Simulation summary

crystal	space group	system	method	remark	apparent Hall density at T = 295 K based on the magnitude of the average R_H [×10²² cm⁻³]	Hall mobility per nanometre of carrier mean free path (T = 295 K) [cm2/V·s]
Rh5Ca2B4	Fmmm	structure optimized with r2SCAN, axes chosen so that c > b > a	r2SCAN + Boltzmann transport with a constant mean free path	this method missed its lab check	1.27	2.74